First-principles data

With HSE, we obtain for an aluminum-for-gallium substitution adjacent to a titanium-for-gallium substitution (AlGa–TiGa) in β-Ga2O3 (C2/m) (S = 1/2 center of charge 0 and roughly C1 symmetry, on one Ga site coordinated by 6 O at 2.00 Å on average and another by 6 O at 2.00 Å on average) a total aluminum spin population of 0.00 electrons, a total gallium spin population of 0.01 electrons, a total oxygen spin population of 0.07 electrons and a total titanium spin population of 0.90 electrons. Calculations on a silicon-for-aluminum substitution adjacent to a titanium-for-aluminum substitution (SiAl–TiAl) in 2H-AlN (charge state 0, total spin 1, approximate point group C1) with r2SCAN on HSE06 geometries yield a total aluminum spin population of 0.17 electrons, a total nitrogen spin population of 0.26 electrons, a total silicon spin population of 0.02 electrons and a total titanium spin population of 1.55 electrons.